DFT results

* hexagonal CaCu3B2 [P6/mmm]: MS-PBEl average DOS within approximately ±0.2 eV of the Fermi level 0.513 states/eV per atom
* Mo2ReS5Te [Cm]: rev-vdW-DF2 (remark: doubtful: it includes the strain energy of another functional's geometry) heat of formation -0.71 eV atom⁻¹
* tetragonal HfCuSn [P4/nmm]: r²SCAN+SOC average volume per atom 18.6 Å3/atom
* hexagonal BaRh3Ga2 [P6/mmm]: r²SCAN+SOC average DOS within approximately ±0.2 eV of the Fermi level 0.402 states/eV per atom
* orthorhombic Cs2VI3F [Immm], under uniaxial strain of +2% in the [010] direction: LDA net magnetization 0.43 μB/atom
* tetragonal VRuTaO6 [P42nm]: GGA-PBEsol average volume per atom 10.5 Å3/atom
* cubic TiVMoCo [F-43m]: optB88-vdW heat of formation -0.23 eV atom⁻¹
* orthorhombic FeNi4 [Immm], -1.5% (100) biaxial strain: PET-OMat-S (machine-learned potential) average volume per atom 10.7 Å3/atom
* rhombohedral AgBiO2 [R-3m]: GGA-PBEsol highest Γ-point phonon frequency of the simulation cell 550.5 cm⁻¹
* orthorhombic In5N2P2As [Imm2]: MACE-MPA-0 (machine-learned potential) wavenumber of the lowest-lying optical phonon at the Brillouin zone centre (negative if imaginary) 41.45 cm⁻¹
* spinel MgV2O4 [Fd-3m]: MS-B86bl (remark: not the ground state) net magnetization 0.57 μB/atom
* alpha-PbO2-type magnesium hydride, Pbcn before structural optimization: PET-OMAD-S (machine-learned potential) Debye temperature from elastic constants 695.9 K
* monoclinic K2Li2MgZnTe4 [Cm]: HSE06 computed VBM–CBM gap 2.01 eV
* rhombohedral ordered BeS0.2Se0.8 [R3m]: r²SCAN wavenumber of the lowest-lying optical phonon at the Brillouin zone centre (negative if imaginary) 69.53 cm⁻¹, ⟨ε_∞⟩ 5.449, orientationally averaged refractive index in the long-wavelength limit 2.334, Δn (n_e − n_o) -0.003
* tetragonal ZrNbSn [I4/mmm], +3% (110) biaxial strain: r²SCAN wavenumber of the lowest-lying optical phonon at the Brillouin zone centre (negative if imaginary) 81.96 cm⁻¹
* tetragonal ScTiZn4Al2 [P4/mmm]: PET-OMat-S (machine-learned potential) wavenumber of the lowest-lying optical phonon at the Brillouin zone centre (negative if imaginary) -61.56 cm⁻¹
* tetragonal Zr3Mn2Pd [P4/mmm]: GGA-PBEsol (remark: without LO-TO splitting) highest optical phonon frequency at Γ 255 cm⁻¹
* LaPd4Zn [Cmmm], -4.5% biaxial strain in the (100) plane, other dimensions held: HISS average DOS within approximately ±0.2 eV of the Fermi level 0.238 states/eV per atom, strain energy E_s 76.62 meV atom⁻¹, mean in-plane normal stress in the tension-positive convention -16.95 GPa
* tetragonal WNb2Si2 [P4/mbm]: PET-MAD-S 1.6 (machine-learned potential) (remark: without LO-TO splitting) highest optical phonon frequency at Γ 431 cm⁻¹
* tetragonal Al2CO (aluminum monoxycarbide) [I-42d]: PET-OMat-S (machine-learned potential) bulk modulus K 149 GPa
* tetragonal Ni2CuSn [I-4m2]: PET-OMat-S (machine-learned potential) isotropic shear modulus μ (Hill approximation) 39.15 GPa, E_VRH 107.8 GPa, elastic constant C11 178.2 GPa, elastic constant C12 135.2 GPa, elastic constant C13 129.2 GPa, elastic constant C33 166.1 GPa
* rhombohedral MgCd4Se3Te2 [R3m]: GGA-PBEsol (remark: without LO-TO splitting) highest optical phonon frequency at Γ 259 cm⁻¹
* MgPd3Au2 [P-3m1]: EAM (force field) (remark: without LO-TO splitting) highest optical phonon frequency at Γ 341 cm⁻¹
* C16 Zr2Ni [I4/mcm], under uniaxial strain of +2.25% in the [110] direction: r²SCAN mean transverse normal strain -1.037 %
* hexagonal MoNiAl [P-6m2]: SevenNet-0 (machine-learned potential) bulk modulus K 214 GPa
* trigonal TaNb2VN4 [P3m1]: HSE06 average DOS within approximately ±0.2 eV of the Fermi level 0.032 states/eV per atom
* rhombohedral FrKF2 [R-3m]: r²SCAN+D3(BJ) electron effective mass m* 0.39 m₀
* GeH3Cl [Cmc21], at 1.5 GPa: rVV10 average volume per atom 14.0 Å3/atom
* Pt2Si2S3O3 [Cm]: HSE06 computed VBM–CBM gap 2.49 eV
* tetragonal Cs2MgI2Cl2 [I4/mmm], under uniaxial strain of -1.5% in the [100] direction: PET-MAD-S 1.6 (machine-learned potential) strain energy E_s 0.593 meV atom⁻¹, uniaxial stress (tension positive) -0.350 GPa
* orthorhombic Nb5Fe [Cmmm]: r²SCAN average volume per atom 16.6 Å3/atom
* rhombohedral Rb3CrO3F3 [R3], lattice parameters set to Rb3MoO3F3 values: HISS computed E_g (direct) 4.929 eV